Computed values

Task: estimate the RPBE result for a Ge DB backed by three Ge atoms near the Ge(001)/HfO2 interface (0.6 Å into the Ge from interface 1, the upper (001) face of Ge against HfO2, total charge 0, reaction: Ge-H → H in one of that atom's back bonds) (remark: one path at one site in one model; the bonds that change differ from those named; the reactants have a lower arrangement; not checked against measurements).
Answer: energy of the initial state relative to the neutral passivated site alone 0.02 eV